Crystal & Symmetry & System & Functional & Result \\
\hline
PoAsBr & P3m1 & - & r²SCAN+D3(BJ) & theoretical density 6.918 g/cm^3; average nearest-neighbor distance 2.892 Å; lattice parameter along the a axis 4.036 Å; c lattice constant 6.189 Å; mean bond length between the As site and its 6 nearest neighbours 2.919 Å \\
Fe$_2$Sn intermetallic & P$\bar{3}$m1, #164 & - & DFT-r2SCAN & theoretical density 8.495 g/cm^3; average nearest-neighbor distance 2.595 Å; lattice parameter along the a axis 4.260 Å; c lattice constant 2.865 Å; mean bond length between the Sn site and its 14 nearest neighbours 2.861 Å \\
Ge$_2$STe & Pmc2$_1$, #26 & - & DFT-PBEsol & theoretical density 4.360 g/cm^3; average nearest-neighbor distance 2.526 Å; lattice parameter along the a axis 3.822 Å; cell parameter along the b axis 10.30 Å; c lattice constant 5.897 Å; mean bond length between the Ge site and its 4 nearest neighbours 2.779 Å \\
NaCl-type CoN & - & - & DFT-r2SCAN & theoretical density 7.696 g/cm^3; average nearest-neighbor distance 1.989 Å; lattice parameter along the a axis 3.978 Å; shortest interatomic distance involving Co 1.989 Å \\
BaMgAl$_3$ intermetallic & I$\bar{4}$m2, #119 & - & DFT-PBEsol & theoretical density 3.297 g/cm^3; average nearest-neighbor distance 2.875 Å; lattice parameter along the a axis 4.571 Å; c lattice constant 11.70 Å; mean bond length between the Ba site and its 16 nearest neighbours 3.602 Å \\
KBa$_2$O$_6$I & R$\bar{3}$, #148 & uniaxial [11$\bar{2}$0] strain of -0.8% & DFT-HSE06 & theoretical density 5.450 g/cm^3; average nearest-neighbor distance 2.103 Å \\
Cs$_3$H$_2$F & I4/mmm, #139 & - & DFT-HSE06 & theoretical density 3.790 g/cm^3; average nearest-neighbor distance 3.084 Å; lattice parameter along the a axis 4.426 Å; c lattice constant 18.78 Å; shortest interatomic distance involving Cs 3.055 Å \\
iron gallium silicide Fe$_{10}$Ga$_5$Si & Immm, #71 & - & DFT-PBEsol & theoretical density 8.304 g/cm^3; average nearest-neighbor distance 2.409 Å; lattice parameter along the a axis 6.127 Å; cell parameter along the b axis 7.810 Å; c lattice constant 7.817 Å; mean bond length between the Si site and its 12 nearest neighbours 2.553 Å \\
KLaZrSnO6 & P-42c & - & DFT-r2SCAN & theoretical density 5.912 g/cm^3; average nearest-neighbor distance 2.178 Å; lattice parameter along the a axis 5.708 Å; c lattice constant 8.344 Å \\
WPt$_2$Se$_4$Te$_2$ & Cm, #8 & - & rev-vdW-DF2 & theoretical density 8.935 g/cm^3; average nearest-neighbor distance 2.549 Å; lattice parameter along the a axis 19.05 Å; cell parameter along the b axis 3.649 Å; c lattice constant 6.210 Å; lattice angle β of the conventional cell 99.74 deg \\
Ag$_2$MgGeS$_4$ & I$\bar{4}$2m, #121 & - & DFT-PBEsol & theoretical density 4.941 g/cm^3; average nearest-neighbor distance 2.417 Å; lattice parameter along the a axis 6.902 Å; c lattice constant 6.221 Å; mean bond length between the Ag site and its 10 nearest neighbours 3.002 Å \\
Hf2Sn & I4/mcm & - & DFT-r2SCAN & theoretical density 11.98 g/cm^3; average nearest-neighbor distance 2.866 Å; lattice parameter along the a axis 6.872 Å; c lattice constant 5.585 Å; mean bond length between the Sn site and its 10 nearest neighbours 2.933 Å \\